Task: estimate the B3LYP-D4/C-PCM result for the third transition state in the aqueous cleavage of the Si-P bond of Si(OH)3-PH2 (a cluster model of phosphorus-doped silicon) by OH⁻ (3 further explicit waters, etchant at 1 mol/L, associative path; at this point: H transfer).
Answer: d(Si–P) for the bond to the leaving group 3.972 Å and imaginary frequency magnitude 1123 cm^-1